Relaxed structures from a DFT study of S on C's site at the Si core of the Frank partial of vacancy type in SiC (P63mc)

They can include metastable forms and reference structures, such as a clean host or a free molecule. Learned potentials proposed many of the starting structures, and made any amorphous part.

The defect in the perfect supercell (C383SSi384), relaxed in r2SCAN:
768
Lattice="15.992 -20.1532 0 15.992 20.1532 0 0 0 12.3107" pbc="T T T"
C 16.008 -18.187 0.026
Si 17.772 -17.618 0.001
C 17.776 -15.729 0
C 10.659 -13.224 0
C 21.325 -13.223 0
Si 19.547 -12.592 0
C 8.884 -10.701 0
C 14.216 -10.699 0
C 19.547 -10.699 0.001
Si 10.662 -10.077 0
Si 15.992 -10.077 0
Si 21.323 -10.076 0
C 10.662 -8.188 0.001
C 15.993 -8.188 0
C 21.323 -8.188 0
Si 7.111 -7.562 0.001
Si 12.44 -7.558 0
Si 17.769 -7.557 0
Si 23.099 -7.557 0
C 7.112 -5.666 0.001
C 12.44 -5.663 0.001
C 17.77 -5.663 0
C 23.099 -5.663 0
Si 5.338 -5.047 -0.001
Si 10.665 -5.04 0.001
Si 15.993 -5.04 0
Si 21.323 -5.039 0
Si 26.652 -5.038 -0.001
C 5.338 -3.155 0.003
C 10.665 -3.151 0.001
C 15.993 -3.151 0.001
C 21.322 -3.151 0
Si 8.891 -2.521 0.001
Si 14.218 -2.52 0.001
Si 19.546 -2.52 0
C 30.142 -0.659 0.014
C 8.892 -0.626 0.001
C 14.217 -0.626 0.001
C 19.545 -0.626 0
C 24.875 -0.624 -0.001
Si 10.669 -0.001 0.001
Si 15.994 -0.002 0.001
Si 21.322 -0.002 -0.001
C 5.344 1.892 0.001
C 10.666 1.887 0.001
C 15.993 1.886 0.001
C 21.321 1.887 0
C 26.644 1.889 0.002
Si 7.12 2.523 -0.001
Si 12.443 2.518 0.001
Si 17.77 2.517 0
C 7.113 4.416 0.001
C 12.441 4.412 0.001
C 17.769 4.412 0
C 23.098 4.413 -0.001
C 28.427 4.424 0.002
Si 10.664 5.037 0.001
Si 15.993 5.034 0
Si 21.323 5.035 0
Si 26.653 5.04 -0.001
C 10.662 6.924 0.001
C 15.992 6.923 0.001
C 21.323 6.924 0
Si 8.886 7.557 0.001
Si 14.216 7.553 0.001
Si 19.546 7.553 0
Si 24.876 7.557 0
C 14.215 9.447 0.001
C 19.546 9.448 0
C 8.884 9.451 0.001
Si 10.661 10.073 0.001
Si 15.992 10.067 0
Si 21.324 10.07 0
C 10.661 11.961 0
C 15.991 11.956 0
C 21.326 11.959 0
Si 12.436 12.59 0
Si 17.77 12.58 -0.001
C 12.437 14.485 0
C 17.77 14.476 0
Si 14.2 17.626 0.002
Si 15.1 -17.618 1.539
C 15.099 -15.729 1.543
Si 13.322 -15.108 1.538
Si 18.659 -15.109 1.537
C 13.325 -13.22 1.539
C 18.659 -13.223 1.54
Si 11.549 -12.594 1.538
Si 16.879 -12.596 1.536
C 11.549 -10.699 1.539
C 16.881 -10.7 1.538
C 22.212 -10.7 1.54
Si 7.997 -10.08 1.539
Si 13.327 -10.077 1.538
Si 18.657 -10.076 1.539
C 7.997 -8.19 1.54
C 13.327 -8.188 1.539
C 18.658 -8.188 1.539
C 23.988 -8.189 1.539
Si 9.775 -7.559 1.54
Si 15.104 -7.557 1.539
Si 20.434 -7.557 1.539
Si 25.764 -7.559 1.539
C 9.776 -5.664 1.54
C 15.105 -5.663 1.539
C 20.434 -5.663 1.539
C 25.765 -5.664 1.538
Si 8.001 -5.042 1.54
Si 13.329 -5.04 1.539
Si 18.658 -5.039 1.539
Si 23.987 -5.039 1.538
C 2.686 -3.181 1.542
C 8.002 -3.152 1.541
C 13.329 -3.151 1.54
C 18.658 -3.151 1.539
C 23.987 -3.151 1.538
C 29.315 -3.163 1.544
Si 6.229 -2.522 1.542
Si 11.554 -2.52 1.54
Si 16.882 -2.52 1.539
Si 22.211 -2.519 1.538
Si 27.537 -2.518 1.538
S 0.857 -0.595 1.482
C 6.235 -0.625 1.544
C 11.554 -0.626 1.54
C 16.881 -0.626 1.539
C 22.209 -0.625 1.538
C 27.535 -0.624 1.542
Si 8.012 0 1.542
Si 13.331 -0.002 1.54
Si 18.657 -0.002 1.539
Si 23.986 -0.001 1.536
Si 29.306 0.004 1.533
Si 2.907 0.083 1.547
C 2.696 1.914 1.546
C 8.004 1.889 1.541
C 13.33 1.886 1.54
C 18.657 1.886 1.539
C 23.983 1.888 1.539
C 29.317 1.892 1.535
Si 4.477 2.544 1.543
Si 9.781 2.519 1.54
Si 15.106 2.517 1.539
Si 20.434 2.517 1.538
Si 25.76 2.517 1.537
C 4.452 4.426 1.541
C 9.777 4.413 1.54
C 15.105 4.411 1.539
C 20.433 4.412 1.538
C 25.762 4.414 1.538
Si 8.001 5.04 1.54
Si 13.329 5.035 1.54
Si 18.658 5.034 1.539
Si 23.987 5.036 1.538
C 7.998 6.927 1.54
C 13.327 6.923 1.54
C 18.657 6.923 1.539
C 23.987 6.926 1.539
Si 6.221 7.559 1.54
Si 11.55 7.554 1.54
Si 16.881 7.552 1.54
Si 22.212 7.554 1.539
C 11.549 9.448 1.54
C 16.881 9.447 1.54
C 22.212 9.45 1.54
Si 7.996 10.076 1.539
Si 13.325 10.069 1.54
Si 18.659 10.068 1.54
C 13.324 11.957 1.54
C 18.66 11.957 1.54
Si 15.101 12.58 1.54
Si 20.441 12.582 1.54
C 15.101 14.475 1.541
C 20.446 14.477 1.541
Si 13.32 15.103 1.542
Si 18.674 15.073 1.54
Si 16.88 17.394 1.541
C 15.982 -18.239 3.1
Si 17.774 -17.625 3.088
C 17.769 -15.737 3.078
Si 15.988 -15.108 3.076
C 10.66 -13.225 3.077
C 15.993 -13.222 3.078
C 21.325 -13.223 3.08
Si 14.214 -12.592 3.077
Si 19.547 -12.593 3.079
C 8.884 -10.701 3.078
C 14.216 -10.698 3.078
C 19.547 -10.699 3.078
Si 10.662 -10.077 3.078
Si 15.993 -10.076 3.077
Si 21.323 -10.076 3.078
C 10.662 -8.188 3.078
C 15.993 -8.187 3.078
C 21.323 -8.188 3.078
Si 7.111 -7.561 3.079
Si 12.44 -7.558 3.078
Si 17.77 -7.557 3.078
Si 23.099 -7.558 3.078
C 7.112 -5.665 3.08
C 12.44 -5.663 3.078
C 17.77 -5.663 3.078
C 23.099 -5.664 3.077
Si 5.337 -5.046 3.082
Si 10.665 -5.04 3.079
Si 15.993 -5.039 3.078
Si 21.323 -5.039 3.077
Si 26.65 -5.041 3.078
C 5.337 -3.154 3.08
C 10.665 -3.151 3.079
C 15.993 -3.151 3.078
C 21.322 -3.151 3.077
C 26.651 -3.153 3.078
Si 3.565 -2.53 3.088
Si 8.891 -2.521 3.08
Si 14.218 -2.52 3.079
Si 19.546 -2.52 3.077
Si 24.873 -2.519 3.077
C 3.592 -0.627 3.103
C 8.893 -0.625 3.082
C 14.217 -0.626 3.079
C 19.544 -0.626 3.077
C 24.87 -0.625 3.077
C 30.179 -0.628 3.097
Si 5.374 0.004 3.097
Si 10.669 -0.001 3.08
Si 15.994 -0.002 3.078
Si 21.321 -0.001 3.076
Si 26.644 0.001 3.075
C 5.347 1.892 3.085
C 10.667 1.887 3.08
C 15.993 1.886 3.078
C 21.32 1.887 3.077
C 26.648 1.889 3.077
Si 7.123 2.523 3.083
Si 12.443 2.518 3.079
Si 17.77 2.517 3.078
Si 23.096 2.518 3.076
Si 28.424 2.523 3.075
C 7.113 4.416 3.08
C 12.441 4.412 3.079
C 17.769 4.412 3.078
C 23.097 4.413 3.077
C 28.427 4.418 3.078
Si 5.337 5.044 3.082
Si 10.665 5.037 3.079
Si 15.993 5.034 3.078
Si 21.322 5.035 3.077
Si 26.65 5.038 3.076
C 10.662 6.924 3.079
C 15.992 6.923 3.078
C 21.322 6.924 3.078
Si 8.886 7.557 3.079
Si 14.216 7.553 3.078
Si 19.546 7.553 3.078
Si 24.876 7.557 3.077
C 14.215 9.447 3.078
C 19.547 9.448 3.079
C 8.884 9.451 3.079
Si 10.661 10.073 3.078
Si 15.992 10.067 3.079
Si 21.324 10.07 3.079
C 10.66 11.961 3.078
C 15.992 11.957 3.08
C 21.325 11.96 3.081
Si 12.436 12.588 3.08
Si 17.77 12.581 3.081
C 12.435 14.482 3.081
C 17.77 14.479 3.081
Si 15.982 15.073 3.092
C 15.982 16.971 3.097
Si 14.2 17.622 3.082
Si 31.866 0.084 3.289
Si 15.086 -17.609 4.64
C 15.099 -15.725 4.62
Si 13.319 -15.108 4.617
Si 18.657 -15.112 4.62
C 13.325 -13.221 4.616
C 18.658 -13.225 4.617
Si 11.548 -12.593 4.616
Si 16.881 -12.591 4.617
C 11.55 -10.699 4.617
C 16.882 -10.698 4.616
C 22.212 -10.7 4.617
Si 7.997 -10.079 4.617
Si 13.327 -10.075 4.616
Si 18.658 -10.075 4.617
C 7.997 -8.189 4.618
C 13.327 -8.187 4.617
C 18.658 -8.187 4.617
C 23.987 -8.19 4.617
Si 9.775 -7.559 4.617
Si 15.105 -7.557 4.617
Si 20.435 -7.557 4.617
Si 25.763 -7.56 4.617
C 9.775 -5.663 4.618
C 15.105 -5.662 4.617
C 20.434 -5.663 4.616
C 25.763 -5.666 4.617
Si 8 -5.041 4.619
Si 13.329 -5.04 4.617
Si 18.658 -5.039 4.617
Si 23.986 -5.04 4.616
C 8.001 -3.152 4.619
C 13.329 -3.151 4.617
C 18.658 -3.151 4.616
C 23.985 -3.152 4.616
C 29.314 -3.157 4.62
C 2.665 -3.149 4.619
Si 6.227 -2.522 4.623
Si 11.554 -2.52 4.618
Si 16.882 -2.52 4.617
Si 22.209 -2.52 4.616
Si 27.533 -2.521 4.618
C 6.238 -0.627 4.63
C 11.555 -0.626 4.619
C 16.881 -0.626 4.617
C 22.206 -0.625 4.615
C 27.525 -0.626 4.62
Si 2.673 0.009 4.635
Si 8.012 0 4.624
Si 13.331 -0.002 4.618
Si 18.657 -0.002 4.616
Si 23.982 -0.001 4.615
Si 29.288 0.006 4.639
C 2.67 1.891 4.622
C 8.006 1.888 4.621
C 13.33 1.886 4.618
C 18.656 1.886 4.616
C 23.983 1.888 4.615
C 29.308 1.894 4.619
Si 4.45 2.523 4.623
Si 9.781 2.519 4.619
Si 15.106 2.517 4.617
Si 20.432 2.517 4.616
Si 25.76 2.52 4.615
C 4.444 4.416 4.618
C 9.777 4.413 4.618
C 15.105 4.411 4.617
C 20.433 4.412 4.616
C 25.761 4.415 4.615
Si 8 5.039 4.619
Si 13.329 5.035 4.618
Si 18.658 5.035 4.617
Si 23.985 5.037 4.615
C 7.998 6.926 4.618
C 13.327 6.923 4.617
C 18.657 6.923 4.617
C 23.987 6.926 4.616
Si 6.221 7.559 4.619
Si 11.55 7.555 4.618
Si 16.881 7.552 4.617
Si 22.211 7.555 4.617
C 11.549 9.448 4.617
C 16.881 9.447 4.618
C 22.212 9.45 4.618
Si 7.996 10.075 4.617
Si 13.326 10.069 4.618
Si 18.658 10.069 4.618
C 13.325 11.956 4.618
C 18.659 11.959 4.619
Si 15.1 12.582 4.622
Si 20.436 12.591 4.618
C 15.097 14.476 4.627
C 20.435 14.488 4.618
Si 13.319 15.106 4.62
Si 18.658 15.108 4.621
Si 16.879 17.625 4.632
C 0.891 -0.627 4.654
C 15.987 -18.26 6.154
Si 17.765 -17.63 6.167
C 17.767 -15.736 6.157
Si 15.989 -15.105 6.159
C 10.659 -13.224 6.155
C 15.993 -13.219 6.155
C 21.324 -13.226 6.156
Si 14.214 -12.59 6.155
Si 19.546 -12.594 6.156
C 8.884 -10.7 6.156
C 14.216 -10.697 6.155
C 19.547 -10.7 6.155
Si 10.662 -10.077 6.156
Si 15.993 -10.075 6.155
Si 21.323 -10.076 6.156
C 10.662 -8.188 6.156
C 15.993 -8.187 6.155
C 21.323 -8.188 6.156
Si 7.109 -7.559 6.156
Si 12.44 -7.557 6.156
Si 17.77 -7.557 6.156
Si 23.099 -7.558 6.156
C 7.109 -5.664 6.157
C 12.44 -5.663 6.156
C 17.77 -5.662 6.155
C 23.099 -5.664 6.155
Si 5.333 -5.041 6.159
Si 10.665 -5.04 6.157
Si 15.994 -5.039 6.156
Si 21.322 -5.039 6.155
Si 26.649 -5.042 6.156
C 5.332 -3.151 6.158
C 10.665 -3.151 6.157
C 15.993 -3.151 6.156
C 21.322 -3.151 6.155
C 26.649 -3.154 6.155
Si 3.555 -2.518 6.164
Si 8.89 -2.52 6.158
Si 14.218 -2.52 6.156
Si 19.546 -2.52 6.155
Si 24.872 -2.52 6.155
C 3.557 -0.624 6.163
C 8.894 -0.626 6.16
C 14.218 -0.626 6.156
C 19.543 -0.626 6.155
C 24.865 -0.626 6.154
C 30.199 -0.625 6.155
Si 5.336 0.001 6.164
Si 10.669 -0.001 6.158
Si 15.994 -0.002 6.156
Si 21.319 -0.002 6.154
Si 26.637 0.002 6.159
Si 31.975 0.006 6.2
C 5.338 1.888 6.158
C 10.667 1.887 6.158
C 15.993 1.886 6.156
C 21.319 1.887 6.154
C 26.644 1.89 6.153
Si 7.114 2.52 6.158
Si 12.443 2.518 6.157
Si 17.77 2.517 6.155
Si 23.095 2.519 6.153
Si 28.419 2.525 6.16
C 7.111 4.414 6.157
C 12.441 4.412 6.156
C 17.769 4.412 6.156
C 23.096 4.414 6.154
C 28.424 4.42 6.153
Si 5.333 5.039 6.158
Si 10.665 5.036 6.157
Si 15.993 5.034 6.156
Si 21.322 5.035 6.155
Si 26.648 5.04 6.154
C 10.662 6.924 6.157
C 15.992 6.923 6.156
C 21.322 6.925 6.155
Si 8.886 7.557 6.157
Si 14.216 7.553 6.156
Si 19.546 7.554 6.156
Si 24.875 7.557 6.155
C 14.215 9.447 6.156
C 19.547 9.449 6.156
C 8.884 9.45 6.156
Si 10.661 10.073 6.156
Si 15.993 10.069 6.157
Si 21.323 10.073 6.156
C 10.659 11.96 6.156
C 15.993 11.957 6.158
C 21.323 11.963 6.157
Si 12.435 12.589 6.156
Si 17.769 12.591 6.158
C 12.433 14.481 6.155
C 17.768 14.488 6.157
Si 15.989 15.109 6.162
C 15.988 16.999 6.161
Si 14.208 17.632 6.161
Si 15.102 -17.615 7.689
C 15.095 -15.724 7.688
Si 13.321 -15.105 7.691
Si 18.657 -15.111 7.698
C 13.324 -13.217 7.692
C 18.659 -13.223 7.694
Si 11.548 -12.592 7.694
Si 16.88 -12.592 7.696
C 11.549 -10.698 7.694
C 16.882 -10.697 7.694
C 22.212 -10.701 7.695
Si 7.997 -10.078 7.695
Si 13.327 -10.076 7.695
Si 18.658 -10.076 7.694
C 7.997 -8.189 7.695
C 13.327 -8.187 7.695
C 18.658 -8.187 7.694
C 23.987 -8.19 7.695
Si 9.774 -7.558 7.695
Si 15.105 -7.557 7.695
Si 20.434 -7.557 7.695
Si 25.763 -7.559 7.695
C 9.775 -5.663 7.695
C 15.105 -5.662 7.695
C 20.435 -5.663 7.694
C 25.763 -5.665 7.695
Si 7.999 -5.041 7.695
Si 13.329 -5.04 7.695
Si 18.658 -5.039 7.695
Si 23.987 -5.039 7.694
C 7.999 -3.152 7.696
C 13.329 -3.151 7.695
C 18.658 -3.151 7.694
C 23.986 -3.152 7.694
C 29.312 -3.166 7.69
C 2.663 -3.15 7.698
Si 6.224 -2.52 7.697
Si 11.554 -2.52 7.696
Si 16.882 -2.52 7.695
Si 22.209 -2.519 7.694
Si 27.537 -2.519 7.694
C 0.878 -0.617 7.711
C 6.226 -0.626 7.697
C 11.556 -0.626 7.696
C 16.881 -0.626 7.695
C 22.205 -0.626 7.693
C 27.527 -0.625 7.688
Si 2.654 0.002 7.706
Si 8.003 -0.001 7.697
Si 13.332 -0.002 7.695
Si 18.657 -0.002 7.694
Si 23.981 -0.001 7.694
Si 29.302 -0.001 7.69
C 2.674 1.889 7.695
C 8.001 1.887 7.697
C 13.33 1.886 7.695
C 18.657 1.886 7.694
C 23.978 1.888 7.691
C 29.312 1.894 7.693
Si 4.446 2.518 7.696
Si 9.778 2.518 7.696
Si 15.106 2.517 7.695
Si 20.433 2.517 7.694
Si 25.754 2.519 7.691
C 4.444 4.414 7.695
C 9.776 4.413 7.695
C 15.105 4.411 7.695
C 20.434 4.412 7.694
C 25.759 4.416 7.692
Si 7.999 5.037 7.696
Si 13.329 5.035 7.695
Si 18.658 5.034 7.694
Si 23.985 5.037 7.693
C 7.997 6.926 7.695
C 13.327 6.923 7.695
C 18.657 6.923 7.695
C 23.986 6.927 7.694
Si 6.22 7.558 7.695
Si 11.551 7.555 7.695
Si 16.881 7.552 7.695
Si 22.211 7.555 7.694
C 11.55 9.449 7.695
C 16.881 9.447 7.695
C 22.211 9.451 7.694
Si 7.996 10.075 7.695
Si 13.326 10.071 7.695
Si 18.658 10.071 7.695
C 13.326 11.959 7.695
C 18.658 11.961 7.695
Si 15.102 12.589 7.695
Si 20.435 12.593 7.695
C 15.101 14.482 7.695
C 20.434 14.489 7.696
Si 13.321 15.106 7.693
Si 18.657 15.114 7.697
Si 16.875 17.647 7.704
C 16.008 -18.226 9.189
Si 17.765 -17.621 9.223
C 17.772 -15.729 9.235
Si 15.984 -15.116 9.238
C 10.658 -13.223 9.232
C 15.993 -13.222 9.231
C 21.324 -13.226 9.234
Si 14.215 -12.594 9.233
Si 19.546 -12.593 9.233
C 8.884 -10.7 9.233
C 14.215 -10.698 9.233
C 19.547 -10.699 9.233
Si 10.662 -10.077 9.233
Si 15.992 -10.076 9.233
Si 21.323 -10.076 9.233
C 10.662 -8.188 9.233
C 15.993 -8.187 9.233
C 21.323 -8.188 9.233
Si 7.109 -7.56 9.234
Si 12.44 -7.558 9.233
Si 17.77 -7.557 9.233
Si 23.099 -7.557 9.233
C 7.11 -5.664 9.234
C 12.44 -5.663 9.233
C 17.77 -5.663 9.233
C 23.099 -5.664 9.233
Si 5.334 -5.042 9.234
Si 10.664 -5.04 9.234
Si 15.993 -5.04 9.233
Si 21.323 -5.039 9.233
Si 26.651 -5.039 9.233
C 5.334 -3.152 9.236
C 10.665 -3.151 9.234
C 15.993 -3.151 9.234
C 21.322 -3.151 9.233
C 26.652 -3.152 9.232
Si 3.557 -2.519 9.235
Si 8.89 -2.521 9.234
Si 14.218 -2.52 9.234
Si 19.546 -2.52 9.233
Si 24.875 -2.518 9.232
C 3.563 -0.625 9.237
C 8.893 -0.626 9.233
C 14.218 -0.626 9.234
C 19.544 -0.626 9.233
C 24.867 -0.625 9.229
C 30.178 -0.649 9.194
Si 5.335 0.001 9.232
Si 10.668 -0.002 9.234
Si 15.994 -0.002 9.234
Si 21.321 -0.002 9.233
Si 26.646 0.001 9.233
C 5.336 1.889 9.236
C 10.666 1.887 9.234
C 15.993 1.886 9.234
C 21.32 1.887 9.233
C 26.638 1.89 9.223
Si 7.112 2.52 9.235
Si 12.443 2.518 9.234
Si 17.77 2.517 9.233
Si 23.097 2.518 9.232
Si 28.409 2.534 9.229
C 7.111 4.414 9.234
C 12.44 4.412 9.234
C 17.769 4.412 9.233
C 23.098 4.413 9.232
C 28.423 4.427 9.224
Si 5.333 5.039 9.234
Si 10.664 5.036 9.234
Si 15.993 5.034 9.233
Si 21.323 5.035 9.233
Si 26.65 5.041 9.23
C 10.662 6.924 9.234
C 15.992 6.923 9.234
C 21.322 6.924 9.233
Si 8.886 7.557 9.234
Si 14.216 7.553 9.234
Si 19.546 7.553 9.233
Si 24.875 7.558 9.233
C 14.215 9.447 9.234
C 19.546 9.448 9.233
C 8.885 9.451 9.233
Si 10.661 10.073 9.233
Si 15.992 10.069 9.233
Si 21.324 10.072 9.233
C 10.66 11.961 9.233
C 15.993 11.957 9.233
C 21.324 11.962 9.233
Si 12.436 12.591 9.233
Si 17.769 12.589 9.233
C 12.435 14.483 9.232
C 17.768 14.485 9.234
Si 15.989 15.109 9.231
C 15.988 16.993 9.236
Si 14.205 17.63 9.225
Si 31.93 0.044 9.276
Si 15.085 -17.696 10.746
C 0.936 -0.661 10.735
Si 29.355 0.038 10.745
C 15.095 -15.746 10.761
Si 13.33 -15.118 10.767
Si 18.66 -15.108 10.771
C 13.324 -13.223 10.771
C 18.66 -13.22 10.772
Si 11.549 -12.595 10.771
Si 16.879 -12.595 10.771
C 11.549 -10.699 10.772
C 16.881 -10.699 10.772
C 22.212 -10.7 10.772
Si 7.997 -10.079 10.772
Si 13.327 -10.077 10.772
Si 18.657 -10.077 10.772
C 7.997 -8.19 10.772
C 13.327 -8.188 10.772
C 18.658 -8.188 10.772
C 23.988 -8.189 10.772
Si 9.775 -7.559 10.772
Si 15.104 -7.557 10.772
Si 20.434 -7.557 10.772
Si 25.764 -7.558 10.772
C 9.775 -5.663 10.773
C 15.105 -5.663 10.772
C 20.434 -5.663 10.772
C 25.764 -5.664 10.772
Si 8 -5.042 10.772
Si 13.329 -5.04 10.772
Si 18.658 -5.039 10.772
Si 23.988 -5.039 10.772
C 2.672 -3.164 10.775
C 8.001 -3.153 10.774
C 13.329 -3.151 10.773
C 18.658 -3.151 10.772
C 23.987 -3.151 10.771
C 29.317 -3.16 10.77
Si 6.227 -2.522 10.771
Si 11.554 -2.52 10.773
Si 16.882 -2.52 10.772
Si 22.211 -2.519 10.772
Si 27.541 -2.505 10.768
C 6.235 -0.627 10.767
C 11.554 -0.626 10.773
C 16.881 -0.626 10.773
C 22.208 -0.625 10.772
C 27.538 -0.616 10.759
Si 2.668 0.003 10.767
Si 8.01 0 10.77
Si 13.331 -0.002 10.773
Si 18.658 -0.002 10.772
Si 23.986 -0.001 10.771
C 2.666 1.891 10.774
C 8.004 1.887 10.772
C 13.329 1.886 10.773
C 18.657 1.886 10.772
C 23.984 1.888 10.771
C 29.267 1.923 10.761
Si 4.445 2.522 10.772
Si 9.78 2.519 10.772
Si 15.106 2.517 10.772
Si 20.434 2.517 10.772
Si 25.764 2.519 10.769
C 4.446 4.416 10.774
C 9.776 4.413 10.773
C 15.105 4.411 10.772
C 20.434 4.412 10.772
C 25.764 4.415 10.771
Si 8 5.039 10.772
Si 13.329 5.035 10.773
Si 18.658 5.034 10.772
Si 23.988 5.036 10.771
C 7.998 6.926 10.772
C 13.327 6.923 10.773
C 18.657 6.923 10.772
C 23.987 6.926 10.771
Si 6.221 7.559 10.771
Si 11.55 7.554 10.773
Si 16.881 7.552 10.772
Si 22.212 7.554 10.772
C 11.549 9.448 10.772
C 16.881 9.447 10.772
C 22.212 9.45 10.772
Si 7.996 10.076 10.772
Si 13.325 10.07 10.772
Si 18.658 10.069 10.772
C 13.324 11.957 10.772
C 18.659 11.958 10.771
Si 15.1 12.582 10.769
Si 20.437 12.588 10.772
C 15.097 14.473 10.764
C 20.439 14.483 10.774
Si 13.321 15.11 10.769
Si 18.663 15.102 10.771
Si 16.888 17.626 10.765
Si 31.667 0.236 11.766
Si 15.983 -15.124 12.297
C 15.992 -13.228 12.309
Si 14.215 -12.596 12.308
C 26.654 -3.15 12.309
Si 3.565 -2.532 12.304
Si 24.877 -2.517 12.309
C 3.591 -0.628 12.303
Si 5.371 0.005 12.303
Si 26.657 0.001 12.299
Si 23.098 2.518 12.309
Si 28.416 2.53 12.3
Si 5.337 5.044 12.309
Si 15.982 15.075 12.298
C 15.983 16.966 12.299
